Formula  Case  Functional  Remark  log10(k/s⁻¹) from the adsorbed state at 100 °C  log10(k/s⁻¹) from the adsorbed state at 200 °C  log10(k/s⁻¹) from the adsorbed state at 300 °C  log10(k/s⁻¹) from the adsorbed state at 400 °C
OH-terminated α-cristobalite SiO2(101) with 4.9 OH nm⁻² as single silanols  reaction O-AlMe2* + AcOH → O-AlMe(OAc)* + CH4 (co-reactant's ligand exchange; following O-H* + AlMe3 → O-AlMe2* + CH4; the grafted Al is bonded to one O and one OH of the surface), cell area 1.63 nm²  transition-state theory on RPBE//r²SCAN+rVV10  r2SCAN+rVV10 missed its lab check on barriers  9.4  10.3  10.9  11.2